{"formula": "rhombohedral RhRbO2", "sg": "#166", "xc": "DFT-LDA", "calculated band gap [eV]": 1.15}
{"formula": "trigonal Ni2TiP2", "sg": "#164", "xc": "WC", "energy of formation [eV per atom]": -0.85}
{"formula": "orthorhombic GaScN2", "sg": "#38", "case": "with the lattice vectors of ScInN2", "xc": "HSE06 hybrid DFT", "mean distance to the nearest neighbour [Å]": 2.148, "mean distance from the Ga site to its 6 nearest neighbours [Å]": 2.266}
{"formula": "tetragonal Pt4Cu", "sg": "#87", "xc": "DFT-LDA", "volume [Å³ per atom]": 14.2}
{"formula": "trigonal PtTiS2Se2", "sg": "#164", "xc": "HSE06+D3(BJ)", "shear modulus (Hill average) [GPa]": 41.15, "Young's modulus (Hill average) [GPa]": 98.87, "elastic constant C11 [GPa]": 177.1, "elastic constant C12 [GPa]": 45.71, "elastic constant C13 [GPa]": 25.69, "elastic constant C33 [GPa]": 49.00}
{"formula": "Ta2Ge", "sg": "I4/mmm", "xc": "HSE06 hybrid DFT", "density of states within about 0.2 eV of the Fermi level [states/eV per atom]": 0.297, "mean Fermi velocity [10⁵ m/s]": 7.543}
{"formula": "orthorhombic Al6CdZn2W3", "sg": "#69", "xc": "PET-OMAD-S (machine-learned potential)", "remark": "without LO-TO splitting", "top optical phonon [cm⁻¹]": 385}
{"formula": "tetragonal GaHg2AgTe4", "sg": "#121", "xc": "optB88-vdW", "remark": "doubtful: it includes the strain energy of another functional's geometry", "energy of formation [eV per atom]": -0.15}
{"formula": "SrAg2Te2", "sg": "P-3m1", "xc": "HSE12s", "calculated band gap [eV]": 1.80}
{"formula": "MgCdZn2Te4", "sg": "R3m", "xc": "DFT (PBEsol)", "remark": "doubtful", "static permittivity": 10.8}
{"formula": "rhombohedral LiIBr2", "sg": "#166", "xc": "SevenNet-l3i5 (machine-learned potential)", "bulk modulus [GPa]": 15}
{"formula": "magnesium metasilicate ilmenite", "case": "sheared by +4.5% between the [11-20] and [0001] axes", "xc": "DD-RSH-CAM", "calculated band gap [eV]": 10.35, "experiment": "unstrained MgSiO3 (enstatite, Pbca): band gap = 8.8 eV (300 K, normal-incidence specular reflectance)"}
{"formula": "tetragonal GeSiC2", "sg": "#115", "xc": "LDA (VWN)", "calculated smallest direct gap [eV]": 1.823}
{"formula": "wurtzite InSb", "sg": "P63mc", "case": "-0.75% uniaxial strain along [0001]", "xc": "r2SCAN meta-GGA", "remark": "doubtful: differences from other cells or methods may come from unequal k-meshes, smearings or other settings", "lowest optical phonon at the zone centre (negative if imaginary) [cm⁻¹]": 30.57}
{"formula": "TaCo", "sg": "Pm-3m", "case": "on the lattice of VCo", "xc": "HSEsol", "density of states within about 0.2 eV of the Fermi level [states/eV per atom]": 0.236, "spin polarisation near the Fermi level [%]": 25.20, "largest spin moment on one atom [μB]": 1.665}
{"formula": "trigonal TlGaAg2O4", "sg": "#164", "xc": "DFT (PBEsol)", "density of states within about 0.2 eV of the Fermi level [states/eV per atom]": 0.219, "shear modulus (Hill average) [GPa]": 25.98, "Young's modulus (Hill average) [GPa]": 72.85, "elastic constant C11 [GPa]": 152.4, "elastic constant C12 [GPa]": 82.50, "elastic constant C13 [GPa]": 92.09}